Simulation summary

Formula, Theory, Height of Mn above the clean surface's top atoms [Å], Displacement of Mn from the lattice site [Å], Distance from Mn to the nearest Ru [Å], Bader charge of Mn [e], Change in the slab's magnetic moment [μB], Largest displacement of a host atom [Å]
stepped Ru(10-15) with one Ru atom at a depth of 3.9 Å replaced by Mn, rev-vdW-DF2, -3.90, 0.01, 2.61, 0.48, 1.0, 0.04